Hf4GaGe [I422, tetragonal] / r²SCAN / Re(ε) at 633 nm 4.2 / imaginary part of the dielectric constant at a wavelength of 633 nm 13
CaAg2Sb2 [Cmcm, orthorhombic] / r²SCAN / Re(ε) at 633 nm -2.1 / imaginary part of the dielectric constant at a wavelength of 633 nm 9.5
BaRhAs [P213, cubic] / r2SCAN+rVV10 / Re(ε) at 633 nm 6.5 / imaginary part of the dielectric constant at a wavelength of 633 nm 20
Ca2Cu4SnAs3 [P-4m2, tetragonal] / r²SCAN / Re(ε) at 633 nm 6.0 / imaginary part of the dielectric constant at a wavelength of 633 nm 8.0